First-principles data

We ran LAK on r²SCAN geometries on an O atom (bonded to 2 In and 1 Ga; 2.93 Å from the defect) at interstitial H (charge +1; as a hydroxyl; nearest metals In at 2.5 Å, In at 2.6 Å, In at 2.7 Å, Zn at 2.9 Å and Ga at 3.2 Å) in low-density amorphous InGaZnO4 (4.75 g/cm³) (remark: such values missed their lab check; a learned potential made the glass) and found that its electric quadrupole coupling constant C_Q of the O-17 nucleus is 4.92 MHz.